DFT results

We ran B3LYP-D4/C-PCM on HF attack on a SiH3-SnH3 cluster representing SiGeSn with Si–Sn bond rupture in aqueous medium (3 further explicit waters, etchant at 1 mol/L, associative path) (remark: this method missed its lab check; rough, as its top isn't a saddle) and found that its rise in G at 25 °C evaluated between the same two points as the ωB97M-V barrier is 85.1 kJ/mol.
We ran B3LYP-D4/C-PCM on HCl attack on a GaF2(H2O)-OGa(OH)2(H2O) cluster representing Ga2O3 with Ga–O bond rupture in aqueous medium (3 further explicit waters, etchant at 1 mol/L, its parts already together, a path on which the metal first binds the new group) (remark: this method missed its lab check; the metal has fewer neighbors than in many solids, so may react far more easily than its film; the metal may hold too few waters; ωB97M-V's barriers on metals are below measured ones; forms with a further bridge, which can be much lower, were left out) and found that its rise in G at 25 °C evaluated between the same two points as the ωB97M-V barrier is 31.5 kJ/mol.
When H3O⁺-assisted Si–O bond scission of Si(OH)3-OH by aqueous HF (3 further explicit waters, etchant at 1 mol/L, its parts already together, associative path) is calculated with B3LYP-D4/C-PCM (remark: this method missed its lab check), the rise in G at 25 °C evaluated between the same two points as the ωB97M-V barrier is 63.3 kJ/mol.
We ran B3LYP-D4/C-PCM on the aqueous cleavage of the Si-Si bond of SiHF2-SiH3 (a cluster model of silicon) by water (3 further explicit waters, in pure water, associative path) (remark: this method missed its lab check) and found that its rise in G at 25 °C evaluated between the same two points as the ωB97M-V barrier is 98.7 kJ/mol.
When Si–N bond scission by aqueous HF in the presence of H3O⁺ for the SiH2(NH2)–NHSiH3 cluster model of H-rich SiN_x or polysilazane (3 further explicit waters, etchant at 1 mol/L, its parts already together, associative path) is calculated with B3LYP-D4/C-PCM (remark: this method missed its lab check; probably overstates the barrier, as another protonated group would leave first; ωB97M-V's Si-N barriers are far below those from measured etch rates), the rise in G at 25 °C evaluated between the same two points as the ωB97M-V barrier is 31.4 kJ/mol.
When the aqueous cleavage of the Si-Si bond of SiH(NH2)2-SiH3 (a cluster model of silicon-rich nitride) by OH⁻ (3 further explicit waters, etchant at 1 mol/L, associative path) is calculated with B3LYP-D4/C-PCM (remark: this method missed its lab check), the rise in G at 25 °C evaluated between the same two points as the ωB97M-V barrier is 49.5 kJ/mol.
When the aqueous cleavage of the Si-O bond of Si(OSiH3)2F-OSiH3 (a cluster model of SiO2) by water (helped by NH4⁺) (3 further explicit waters, etchant at 1 mol/L, associative path) is calculated with B3LYP-D4/C-PCM (remark: this method missed its lab check), the rise in G at 25 °C evaluated between the same two points as the ωB97M-V barrier is 71.6 kJ/mol.
We ran B3LYP-D4/C-PCM on HCl attack on an In(OH)2(H2O)-AsH2 cluster representing InAs with In–As bond rupture in aqueous medium (3 further explicit waters, etchant at 1 mol/L, its parts already together, a path on which the metal first binds the new group) (remark: this method missed its lab check; the metal has fewer neighbors than in many solids, so may react far more easily than its film; the metal may hold too few waters; ωB97M-V's barriers on metals are below measured ones) and found that its rise in G at 25 °C evaluated between the same two points as the ωB97M-V barrier is 99.1 kJ/mol.
When Si-O bond breaking by HF2⁻(aq) in SiO2 modeled as a Si(OH)3-OSi(OH)3 cluster (6 further explicit waters, etchant at 1 mol/L, associative path) is calculated with B3LYP-D4/C-PCM (remark: this method missed its lab check), the rise in G at 25 °C evaluated between the same two points as the ωB97M-V barrier is 27.3 kJ/mol.
We ran B3LYP-D4/C-PCM on silicon–chlorine bond cleavage in SiCl3-Cl by HF under aqueous conditions (3 further explicit waters, etchant at 1 mol/L, associative path) (remark: this method missed its lab check) and found that its rise in G at 25 °C evaluated between the same two points as the ωB97M-V barrier is 65.3 kJ/mol.
We ran B3LYP-D4/C-PCM on the aqueous cleavage of the B-O bond of B(OH)2-OSi(OH)3 (a cluster model of borosilicate glass) by OH⁻ with N(CH3)4⁺ (3 further explicit waters, etchant at 1 mol/L, its parts already together, associative path) (remark: this method missed its lab check) and found that its rise in G at 25 °C evaluated between the same two points as the ωB97M-V barrier is 38.7 kJ/mol.
We ran B3LYP-D4/C-PCM on the wet-etch step in which aqueous F⁻ together with NH4⁺ breaks the Ge-Si bond of GeH2(SiH3)-SiH3 (cluster model for SiGe) (3 further explicit waters, etchant at 1 mol/L, its parts already together, direct path with no adduct) (remark: this method missed its lab check; ωB97M-V's barriers for Ge and SiGe are far above those from measured etch rates) and found that its rise in G at 25 °C evaluated between the same two points as the ωB97M-V barrier is 177.1 kJ/mol.
When Nb–O bond cleavage in NbO(OH)2-ONbO(OH)2 (a cluster model of Nb2O5) by HF together with H3O⁺ in aqueous solution (3 further explicit waters, etchant at 1 mol/L, its parts already together, a path on which the metal first binds the new group) is calculated with B3LYP-D4/C-PCM (remark: this method missed its lab check; the metal has fewer neighbors than in many solids, so may react far more easily than its film; the metal may hold too few waters; ωB97M-V's barriers on metals are below measured ones; forms with a further bridge, which can be much lower, were left out), the rise in G at 25 °C evaluated between the same two points as the ωB97M-V barrier is 24.2 kJ/mol.
We ran B3LYP-D4/C-PCM on the aqueous cleavage of the Si-C bond of SiF3-CH3 (a cluster model of a low-k organosilicate) by OH⁻ with N(CH3)4⁺ (3 further explicit waters, etchant at 1 mol/L, its parts already together, associative path) (remark: this method missed its lab check) and found that its rise in G at 25 °C evaluated between the same two points as the ωB97M-V barrier is 165.3 kJ/mol.
When the aqueous cleavage of the Si-O bond of SiF3-OSi(OH)F2 (a cluster model of SiO2) by OH⁻ (3 further explicit waters, etchant at 1 mol/L, associative path) is calculated with B3LYP-D4/C-PCM (remark: this method missed its lab check), the rise in G at 25 °C evaluated between the same two points as the ωB97M-V barrier is 65.4 kJ/mol.
We ran B3LYP-D4/C-PCM on H3PO4 attack on a Si(OH)3-OSiF3 cluster representing SiO2 with Si–O bond rupture in aqueous medium (3 further explicit waters, etchant at 1 mol/L, associative path) (remark: this method missed its lab check) and found that its rise in G at 25 °C evaluated between the same two points as the ωB97M-V barrier is 55.5 kJ/mol.
We ran B3LYP-D4/C-PCM on the aqueous oxidation of the Si-H bond of Si(OSiH3)(SiH3)(OH)-H (a cluster model of silicon with oxygen) by H2O2 (3 further explicit waters, etchant at 1 mol/L, multistep oxidation) (remark: this method missed its lab check) and found that its rise in G at 25 °C evaluated between the same two points as the ωB97M-V barrier is 99.6 kJ/mol.
When the aqueous cleavage of the Ge-Si bond of GeH(GeH3)2-SiH3 (a cluster model of SiGe) by water (3 further explicit waters, in pure water, direct path with no adduct) is calculated with B3LYP-D4/C-PCM (remark: this method missed its lab check; ωB97M-V's barriers for Ge and SiGe are far above those from measured etch rates), the rise in G at 25 °C evaluated between the same two points as the ωB97M-V barrier is 210.9 kJ/mol.
When the aqueous cleavage of the Si-N bond of SiF2-NH in the ring SiF2NH(SiH2NH)2 (a cluster model of silicon nitride) by F⁻ (3 further explicit waters, etchant at 1 mol/L, associative path) is calculated with B3LYP-D4/C-PCM (remark: this method missed its lab check; ωB97M-V's Si-N barriers are far below those from measured etch rates), the rise in G at 25 °C evaluated between the same two points as the ωB97M-V barrier is 75.7 kJ/mol.
When the aqueous oxidation of the Si-Si bond of Si(SiH3)(SnH3)(OH)-SiH3 (a cluster model of SiGeSn) by HO2⁻ (3 further explicit waters, etchant at 1 mol/L, multistep oxidation) is calculated with B3LYP-D4/C-PCM (remark: this method missed its lab check; a lower path may exist), the rise in G at 25 °C evaluated between the same two points as the ωB97M-V barrier is 59.6 kJ/mol.
When the oxidation of the Ge-H bond in the SiGe cluster model GeH(SiH3)2-H by aqueous peracetic acid (3 further explicit waters, etchant at 1 mol/L, one-step oxidation) is calculated with B3LYP-D4/C-PCM (remark: this method missed its lab check; B3LYP-D4 and ωB97M-V disagree, so the saddle may be misplaced; ωB97M-V's barriers for Ge and SiGe are far above those from measured etch rates), the rise in G at 25 °C evaluated between the same two points as the ωB97M-V barrier is 91.3 kJ/mol.
When the aqueous oxidation of the Ge-Si bond of Ge(SiH3)(OH)2-SiH3 (a cluster model of SiGe) by HO2⁻ (2 further explicit waters, etchant at 1 mol/L, multistep oxidation) is calculated with B3LYP-D4/C-PCM (remark: this method missed its lab check; another path, with a much lower barrier, may be taken instead; ωB97M-V's barriers for Ge and SiGe are far above those from measured etch rates), the rise in G at 25 °C evaluated between the same two points as the ωB97M-V barrier is 36.0 kJ/mol.
We ran B3LYP-D4/C-PCM on the Si-Ge oxidation reaction of SiH3-GeH3 (a molecular model of SiGe) with aqueous peroxyacetic acid (3 further explicit waters, etchant at 1 mol/L, one-step oxidation) (remark: this method missed its lab check; ωB97M-V's barriers for Ge and SiGe are far above those from measured etch rates) and found that its rise in G at 25 °C evaluated between the same two points as the ωB97M-V barrier is 103.0 kJ/mol.
When the aqueous cleavage of the Si-Si bond of SiH2(OH)-SiH2OH (a cluster model of silicon) by HF2⁻ (3 further explicit waters, etchant at 1 mol/L, associative path) is calculated with B3LYP-D4/C-PCM (remark: this method missed its lab check), the rise in G at 25 °C evaluated between the same two points as the ωB97M-V barrier is 81.4 kJ/mol.